At the r2SCAN level, InAlO3 (No. 161) (-0.5% isotropic strain within the (0001) plane) shows a lattice constant a of 5.116 Å, a lattice constant c of 13.38 Å, a density of 6.236 g/cm³, a mean distance to the nearest neighbour of 1.924 Å, a shortest distance from In to its first shell of neighbours of 2.097 Å and a longest distance from In to its first shell of neighbours of 2.271 Å.
At the PBEsol level, Ga7P5Sb2 (No. 160) shows a lattice constant a of 3.980 Å, a lattice constant c of 68.44 Å, a density of 4.704 g/cm³, a mean distance to the nearest neighbour of 2.387 Å, a shortest distance from P to its first shell of neighbours of 2.337 Å and a longest distance from P to its first shell of neighbours of 2.410 Å.
According to r2SCAN+D3(BJ), Sn3S4Te2 (No. 156) has a lattice constant a of 3.795 Å, a lattice constant c of 18.76 Å, a density of 5.248 g/cm³, a mean distance to the nearest neighbour of 2.674 Å, a shortest distance from Te to its first shell of neighbours of 2.881 Å and a longest distance from Te to its first shell of neighbours of 2.888 Å.
At the r2SCAN level, BaPbTa2O6 (No. 123) (+1% isotropic strain within the (001) plane) shows a lattice constant a of 4.114 Å, a lattice constant c of 8.122 Å, a density of 9.694 g/cm³, a mean distance to the nearest neighbour of 2.211 Å, a shortest distance from Ta to its first shell of neighbours of 2.021 Å and a longest distance from Ta to its first shell of neighbours of 2.057 Å.
According to r2SCAN, ScRh4In3 (No. 47) ([010] axis strained uniaxially by +1.5%) has a lattice constant a of 3.327 Å, a lattice constant b of 4.493 Å, a lattice constant c of 8.865 Å, a density of 10.04 g/cm³, a mean distance to the nearest neighbour of 2.763 Å and a shortest distance from Rh to its first shell of neighbours of 2.754 Å.
At the HSE06+D3 level, C4H8N2S2 (No. 15) shows a lattice constant a of 12.38 Å, a lattice constant b of 4.721 Å, a lattice constant c of 10.84 Å, a density of 1.589 g/cm³, a mean distance to the nearest neighbour of 1.220 Å and a β of the conventional cell of 102.0 °.
According to r2SCAN, TaWIr6 (No. 187) (+2% isotropic strain within the (0001) plane) has a lattice constant a of 5.651 Å, a lattice constant c of 4.373 Å, a density of 20.84 g/cm³, a mean distance to the nearest neighbour of 2.724 Å, a shortest distance from Ta to its first shell of neighbours of 2.748 Å and a longest distance from Ta to its first shell of neighbours of 2.826 Å.
When unstrained Ni3P (I-4) is measured, the density is 7.9 g/cm³ (pycnometry). When unstrained Ni3P (Ni3P type, I-4) is measured, a = 8.956, c = 4.389 Å (annealed at 700 C, multiphase sample, XRD). At the r2SCAN level, tetragonal Ni3P ([001] axis strained uniaxially by -1.2%) shows a lattice constant a of 8.911 Å, a lattice constant c of 4.273 Å, a density of 8.107 g/cm³, a mean distance to the nearest neighbour of 2.208 Å, a shortest distance from Ni to its first shell of neighbours of 2.193 Å and a longest distance from Ni to its first shell of neighbours of 2.913 Å.